{"compound": "a shorted capacitor of polar (Pca21) Hf0.5Zr0.5O2 (001) between C-ended TiC(111) electrodes", "system": "8 cation planes thick, ordered alloy, rock-salt TiC strained to fit the film, single domain, polarization counted from cubic fluorite", "method": "TASK on r²SCAN+rVV10 geometries", "remark": "not checked against measurements; an electrode reconstructed; an interface reacted", "out-of-plane electric field E_z inside the film (negative if antiparallel to P) [MV/cm]": 2.9}
{"compound": "amorphous In-Ga oxide (In:Ga = 1:1)", "system": "In atom (bonded to 6 O at 2.10 to 2.25 Å), defect-free, quenched sample 7", "method": "r²SCAN with semicore states", "remark": "such values missed their lab check, which had only other elements; a learned potential made the glass", "QCC C_Q for In-115 [MHz]": 66}